Computed values

Compound; Space group; System; Theory; Remark; Binding energy Eb (positive values indicate an attractive interaction) [eV]
Cu; Fm-3m; substitutional F-F pair on Cu sites, 108-site supercell, 5.12 Å apart, on lattice sites 4.37 Å apart, sharing no host neighbours; RPBE on rescaled r2SCAN geometries; the same calculation in r2SCAN missed its lab check on indium's pairs in Cu and Ag; 0.010